DFT results

Within r²SCAN, a Si dangling bond (backed by two Si and one Ge, a centre of the Pb family) with added F near the interface of SiO2 on Si0.5Ge0.5(001) strained to Si (0.9 Å into the Si0.5Ge0.5 from interface 1) (remark: one site in one model; one charge is only metastable; a lower structure may be missing; the passivant doesn't stay bonded at the defect; the defect moves or rebonds away from this site; its rebonding leaves an atom further out short of a bond; its depth differs with its charge; the same calculation in HSE06 missed its lab check) is found to have a Fermi level position above the Si0.5Ge0.5 VBM where the stable charge state changes between 0 and -2 of 1.25 eV and a Fermi level position above the Si0.5Ge0.5 VBM where the stable charge state changes between -1 and -2 of 0.59 eV.